Simulation summary

Crystal & Space group & Functional & Result \\
\hline
cubic TmHg & Pm-3m, cubic & r2SCAN & mean net atomic charge of Tm from Bader analysis 1.58 e; mean net atomic charge of Hg from Bader analysis -1.58 e \\
orthorhombic C8H8HgN4S2 & Fdd2, orthorhombic & r2SCAN+rVV10 & mean net atomic charge of Hg from Bader analysis 0.83 e; mean net atomic charge of C from Bader analysis 0.42 e; mean net atomic charge of N from Bader analysis -1.31 e; mean net atomic charge of H from Bader analysis 0.06 e; mean net atomic charge of S from Bader analysis 0.26 e \\
orthorhombic BaIr2B2 & Fddd, orthorhombic & r2SCAN & mean net atomic charge of Ba from Bader analysis 1.30 e; mean net atomic charge of Ir from Bader analysis -0.69 e; mean net atomic charge of B from Bader analysis 0.04 e \\
trigonal NiMnAsO6 & P-31c, trigonal & r2SCAN+U & mean net atomic charge of Ni from Bader analysis 1.48 e; mean net atomic charge of Mn from Bader analysis 2.03 e; mean net atomic charge of As from Bader analysis 2.90 e; mean net atomic charge of O from Bader analysis -1.07 e \\
cubic Cd3ZnO4 & P-43m, cubic & r2SCAN & mean net atomic charge of Cd from Bader analysis 1.19 e; mean net atomic charge of Zn from Bader analysis 1.28 e; mean net atomic charge of O from Bader analysis -1.22 e \\
triclinic C20H12FeN8Pt & P-1, triclinic & r2SCAN+rVV10 & mean net atomic charge of Fe from Bader analysis 1.42 e; mean net atomic charge of Pt from Bader analysis 0.62 e; mean net atomic charge of C from Bader analysis 0.28 e; mean net atomic charge of N from Bader analysis -1.08 e; mean net atomic charge of H from Bader analysis 0.09 e \\
TmVO3 & Pnma & r2SCAN+U & mean net atomic charge of Tm from Bader analysis 2.20 e; mean net atomic charge of V from Bader analysis 1.93 e; mean net atomic charge of O from Bader analysis -1.37 e \\
orthorhombic Sc3Mg4Al & Immm, orthorhombic & r2SCAN & mean net atomic charge of Sc from Bader analysis 1.06 e; mean net atomic charge of Mg from Bader analysis -0.12 e; mean net atomic charge of Al from Bader analysis -2.72 e \\